How well do first-principles methods describe SrZnBi2 (I4/mmm)?

Lattice constant c
- calculated, r2SCAN meta-GGA: 23.05 Å
- measured: 21.96 Å (D023)

Lattice constant a
- calculated, r2SCAN meta-GGA: 4.562 Å
- measured: 4.64 Å (D023)